Computed values

Task: estimate the DFT (LDA) result for orthorhombic As1 Cd2 Cs1 Rb1 Sb1 in Amm2, no. 38.
Answer: density of states within about 0.4 eV of the Fermi level 0.103 states/eV per atom

Task: estimate the DFT-PBEsol result for trigonal Al1 In5 N4 Sb2 in P3m1, no. 156.
Answer: density of states within about 0.4 eV of the Fermi level 0.246 states/eV per atom

Task: estimate the DFT-PBEsol result for Mg12Zn2In3Ga in P-6 (+2% biaxial strain in the (10-10) plane).
Answer: density of states within about 0.4 eV of the Fermi level 0.397 states/eV per atom, energy relative to the unstrained cell 4.387 meV/atom and mean in-plane stress, positive in tension 1.382 GPa

Task: estimate the DFT-r2SCAN result for tetragonal Ca3 Cl2 Cu2 O4 in I4/mmm, no. 139 (-1% biaxial strain in the (100) plane).
Answer: density of states within about 0.4 eV of the Fermi level 0.141 states/eV per atom, energy relative to the unstrained cell 1.464 meV/atom and mean in-plane stress, positive in tension -1.394 GPa

Q: What does DFT-PBEsol give for monoclinic Al3 Co1 Ga1 Ru1 Sc3 in Pm, no. 6 (Pm order with 33% unlike pairs)?
A: The density of states within about 0.4 eV of the Fermi level is 0.584 states/eV per atom and the energy relative to the P-6 order is 47.88 meV/atom.

Task: estimate the HISS result for monoclinic Al7 Ni1 Pt2 Ru4 in C2/m, no. 12.
Answer: density of states within about 0.4 eV of the Fermi level 0.102 states/eV per atom

Q: What does v2-sregTM give for TaNb2MoC4 in P-1 (C2/m order)?
A: The density of states within about 0.4 eV of the Fermi level is 0.367 states/eV per atom.

Q: What does r2SCAN+D3(BJ) give for monoclinic Se7 Ta2 Te1 Ti2 in Pm, no. 6 (-1% biaxial strain in the (001) plane)?
A: The density of states within about 0.4 eV of the Fermi level is 0.420 states/eV per atom, the energy relative to the unstrained cell is 2.320 meV/atom and the mean in-plane stress, positive in tension is -1.581 GPa.

Q: What does DFT-r2SCAN give for orthorhombic Ru6 Ta1 Ti5 in Cmmm, no. 65 (-3% biaxial strain in the (100) plane)?
A: The density of states within about 0.4 eV of the Fermi level is 0.420 states/eV per atom, the energy relative to the unstrained cell is 39.00 meV/atom and the mean in-plane stress, positive in tension is -14.60 GPa.

Task: estimate the DFT-r2SCAN result for YbCo2O4 in P2/m (remark: 4f moments left out).
Answer: density of states within about 0.4 eV of the Fermi level 0.565 states/eV per atom and largest spin moment on one atom 2.561 μB

Q: What does DFT-r2SCAN give for TaNb5P6 in Amm2 (-3% biaxial strain in the (100) plane)?
A: The density of states within about 0.4 eV of the Fermi level is 0.220 states/eV per atom, the energy relative to the unstrained cell is 28.45 meV/atom and the mean in-plane stress, positive in tension is -9.749 GPa.

Task: estimate the DFT-r2SCAN result for Y3Cu2Pd2Ga4 in Cm (+1.5% biaxial strain in the (001) plane).
Answer: density of states within about 0.4 eV of the Fermi level 0.565 states/eV per atom, energy relative to the unstrained cell 2.574 meV/atom and mean in-plane stress, positive in tension 1.583 GPa

Task: estimate the r2SCAN+rVV10 result for orthorhombic Re1 Sn4 Ta3 W4 in Amm2, no. 38 (on the lattice of W4ReMo3Sn4).
Answer: density of states within about 0.4 eV of the Fermi level 0.500 states/eV per atom

Q: What does DFT-HSE06 give for HfNbCS in P-3m1?
A: The density of states within about 0.4 eV of the Fermi level is 0.253 states/eV per atom.

Task: estimate the DFT-PBEsol result for tetragonal Al1 As4 In5 P2 in P4mm, no. 99 (-1% uniaxial strain along [110]).
Answer: density of states within about 0.4 eV of the Fermi level 0.449 states/eV per atom, energy relative to the unstrained cell 0.940 meV/atom and uniaxial stress, positive in tension -1.423 GPa

Task: estimate the DFT-r2SCAN result for BaVO3 in P-3m1.
Answer: density of states within about 0.4 eV of the Fermi level 0.343 states/eV per atom